First-principles data

| Formula | System | Method | Remark | Result |
|---|---|---|---|---|
| Ru(0001), with a quarter layer of O in hcp hollows (2×2) | reaction AlMe3 → AlMe2* + Me* (dissociative adsorption), 1.01 nm² cell | r2SCAN+rVV10 | the saddle covers only a later part of the step | QTAIM (Bader) charge of the reacting Al atom at the transition state 2.37 e; QTAIM (Bader) charge of the reacting C atom at the transition state -0.33 e |
| a-Al2O3 with 7.2 F/nm² | reaction F* + MoOCl4 → Cl* + MoOFCl3, supercell area of 1.11 nm² | r2SCAN+rVV10 | one patch of a glass that a learned potential made; the slab has a lower form | partial charge of the reacting Al atom at the transition state from Bader analysis 2.59 e; partial charge of the reacting F atom at the transition state from Bader analysis -0.81 e; partial charge of the reacting Mo atom at the transition state from Bader analysis 2.48 e; partial charge of the reacting Cl atom at the transition state from Bader analysis -0.80 e |
| clean Cu(111) | reaction AlMe2(OiPr) → AlMe(OiPr)* + Me* (AlMe2(OiPr) = isopropoxodimethylaluminium), supercell area of 0.88 nm² | r2SCAN+rVV10 | - | partial charge of the reacting Al atom at the transition state from Bader analysis 2.19 e; partial charge of the reacting C atom at the transition state from Bader analysis -0.39 e |
| amorphous Si3N4 with surface densities of 4.3 NH2 and 4.3 NH per nm² | reaction N-H* + AlEt3 → N-AlEt2* + C2H6 (AlEt3 = triethylaluminium), supercell area of 1.16 nm² | r2SCAN+rVV10 | one patch of a glass that a learned potential made; the slab has a lower form | partial charge of the reacting Al atom at the transition state from Bader analysis 2.42 e; partial charge of the reacting C atom at the transition state from Bader analysis -0.57 e |
| amorphous SiO2 with 4.1 OH/nm² | reaction O-H* + AlMe2(OiPr) → O-AlMe2* + iPrOH (AlMe2(OiPr) = isopropoxodimethylaluminium) at a full inhibitor layer of bis(dimethylamino)dimethylsilane (bound by SiMe2(NMe2)2 + H* → SiC4H12N* + C2H7N; 2.1 per nm²), supercell area of 1.45 nm² | r2SCAN+rVV10 | one patch of a glass that a learned potential made; the slab has a lower form | partial charge of the reacting Al atom at the transition state from Bader analysis 2.47 e |
| clean Mo(110) | reaction AlMe2(OiPr) → AlMe(OiPr)* + Me* (AlMe2(OiPr) = isopropoxodimethylaluminium), supercell area of 1.12 nm² | r2SCAN+rVV10 | - | partial charge of the reacting Al atom at the transition state from Bader analysis 1.60 e; partial charge of the reacting C atom at the transition state from Bader analysis -0.49 e |
| bare NiAl(110) | reaction Hf(NMe2)4 → Hf(NMe2)3* + NMe2* (Hf(NMe2)4 = tetrakis(dimethylamido)hafnium), 0.92 nm² cell | r2SCAN+rVV10 | crowded by its periodic images; the saddle may be that of another motion | partial charge of the reacting Al atom at the transition state from Bader analysis 1.94 e; partial charge of the reacting Hf atom at the transition state from Bader analysis 2.22 e; partial charge of the reacting N atom at the transition state from Bader analysis -1.40 e |
| AlN(10-10) surface terminated by one NH2 per top-layer Al and one H per top-layer N | reaction N-AlCl2* + H → N-AlCl* + HCl (ligand's removal by a hydrogen atom; following N-H* + AlCl3 → N-AlCl2* + HCl; the grafted Al is bonded to one N and two NH2 of the surface), surface supercell of 0.93 nm² | r2SCAN+rVV10 | - | QTAIM (Bader) charge of the reacting Al atom at the transition state 2.11 e; QTAIM (Bader) charge of the reacting Cl atom at the transition state -0.49 e; QTAIM (Bader) charge of the reacting H atom at the transition state 0.13 e |
| a-AlOF | ligand transfer F* + Si(CH3)4 → CH3* + SiF(CH3)3, which hands CH3 to a top Al atom (originally bonded to 4 F and 2 O), cell area 1.39 nm² | r2SCAN+rVV10 | one site of one small amorphous model; the starting site has a lower form | TS Bader partial charge on the reacting Al atom 2.57 e; TS Bader partial charge on the reacting F atom -0.91 e; TS Bader partial charge on the reacting Si atom 2.90 e; TS Bader partial charge on the reacting C atom -0.59 e |
| amorphous InGaZnO4 with 6.9 OH/nm² | reaction O-AlCl2* + H2O → O-AlCl(OH)* + HCl (co-reactant's ligand exchange; following O-H* + AlCl3 → O-AlCl2* + HCl; the grafted Al is bonded to one O and one OH of the surface), surface supercell of 1.16 nm² | r2SCAN+rVV10 | one patch of a glass that a learned potential made | QTAIM (Bader) charge of the reacting Al atom at the transition state 2.55 e; QTAIM (Bader) charge of the reacting Cl atom at the transition state -0.73 e; QTAIM (Bader) charge of the reacting O atom at the transition state -1.32 e; QTAIM (Bader) charge of the reacting H atom at the transition state 0.60 e |
| clean GaN(0001) 2x2, Ga adatom model | reaction Al(CH3)3(g) → Al(CH3)2* + CH3* (dissociative adsorption; Al(CH3)2 goes to the Ga rest atom and CH3 to the Ga adatom) at an adatom and the nearest rest atom (bare Ga and bare Ga), surface supercell of 1.05 nm² | r2SCAN+rVV10 | the saddle covers only a later part of the step | QTAIM (Bader) charge of the reacting Al atom at the transition state 2.09 e; QTAIM (Bader) charge of the reacting C atom at the transition state -0.43 e |
| five-coordinate site of α-AlF3(01-12) | ligand transfer F* + SiCl2(CH3)2 → Cl* + SiFCl(CH3)2, which hands Cl to a top Al atom (originally bonded to 5 F), cell area 1.92 nm² | r2SCAN+rVV10 | - | TS Bader partial charge on the reacting Al atom 2.65 e; TS Bader partial charge on the reacting F atom -0.88 e; TS Bader partial charge on the reacting Si atom 2.90 e; TS Bader partial charge on the reacting Cl atom -0.76 e |